{"formula": "Ge2B2O5", "sg": "P1", "case": "at 300 K", "xc": "DFT-r2SCAN", "median phonon mean free path for heat conduction [nm]": 49, "median speed of heat-carrying phonons [km s⁻¹]": 3.0, "τ_median of heat-conducting phonons [ps]": 15}
{"formula": "CaNi₂TeO₆", "sg": "R3, #146", "case": "absolute temperature 600 K", "xc": "r²SCAN+U", "median phonon mean free path for heat conduction [nm]": 26, "median speed of heat-carrying phonons [km s⁻¹]": 3.4, "τ_median of heat-conducting phonons [ps]": 5.4}
{"formula": "Ga₂TeS₂", "sg": "Cc, #9", "case": "absolute temperature 600 K", "xc": "r²SCAN+rVV10", "median phonon mean free path for heat conduction [nm]": 40, "median speed of heat-carrying phonons [km s⁻¹]": 2.0, "τ_median of heat-conducting phonons [ps]": 18}
{"formula": "CoTi4(PO4)6", "sg": "R-3", "case": "at 300 K", "xc": "r²SCAN+U", "median phonon mean free path for heat conduction [nm]": 26, "median speed of heat-carrying phonons [km s⁻¹]": 3.5, "τ_median of heat-conducting phonons [ps]": 7.7}
{"formula": "double perovskite Sr₂GdSbO₆", "case": "absolute temperature 600 K", "xc": "DFT-r2SCAN", "median phonon mean free path for heat conduction [nm]": 13, "median speed of heat-carrying phonons [km s⁻¹]": 2.9, "τ_median of heat-conducting phonons [ps]": 3.9}
{"formula": "Gd₂WO₆", "sg": "P2₁2₁2₁, #19", "case": "absolute temperature 300 K", "xc": "DFT-r2SCAN", "median phonon mean free path for heat conduction [nm]": 50, "median speed of heat-carrying phonons [km s⁻¹]": 2.4, "τ_median of heat-conducting phonons [ps]": 18}
{"formula": "MnCrGeO₆", "sg": "P4₂nm, #102", "case": "absolute temperature 600 K", "xc": "r²SCAN+U", "median phonon mean free path for heat conduction [nm]": 22, "median speed of heat-carrying phonons [km s⁻¹]": 4.6, "τ_median of heat-conducting phonons [ps]": 4.2}
{"formula": "MnFe₃Te₄", "sg": "Cm, #8", "case": "absolute temperature 300 K", "xc": "DFT-r2SCAN", "median phonon mean free path for heat conduction [nm]": 72, "median speed of heat-carrying phonons [km s⁻¹]": 1.6, "τ_median of heat-conducting phonons [ps]": 42}